crystal, symmetry, functional, remark, electronic DOS in a window of about ±0.2 eV centered on the Fermi energy [states/eV per atom]
RbNaHgF6, #149, HSE06, doubtful: the cell's symmetry or starting geometry may have kept it from a lower structure, 1.177